Calculations on MgIn2Ga [P4/nmm] with DFT-PBE yield a calculated energy band gap of 0.00 eV.
With hybrid DFT (HSE06), we obtain for Sr₂CmTaO₆ [#1] a calculated energy band gap of 4.74 eV.
With r2SCAN+rVV10, we obtain for Cs₂PbSn [#9] a calculated energy band gap of 1.20 eV.
With HSEsol, we obtain for CsLaHfO₄ [#62] a calculated energy band gap of 4.86 eV.
Calculations on SnS4 [P-1] with r2SCAN+rVV10 yield a calculated energy band gap of 0.97 eV.
Calculations on CaY₂ThTe₆ [#11] with hybrid DFT (HSE06) yield a calculated energy band gap of 1.68 eV.
With hybrid DFT (HSE06), we obtain for Cs₃BP₂ [#15] a calculated energy band gap of 2.50 eV.
Calculations on Hf4TiN4Cl [P-3m1] with DFT-PBE yield a calculated energy band gap of 0.00 eV.
With hybrid DFT (HSE06), we obtain for K₂NaLaP₂ [#72] a calculated energy band gap of 1.85 eV.
Calculations on Na2SeO4 [Fd-3m] with hybrid DFT (HSE06) yield a calculated energy band gap of 5.32 eV.
Calculations on V₂CoB₆ [#191] (spin-unpolarized) with DFT (r2SCAN) yield a calculated energy band gap of 0.00 eV.
With hybrid DFT (HSE06), we obtain for NiSeO4 [Cmcm] a calculated energy band gap of 4.37 eV.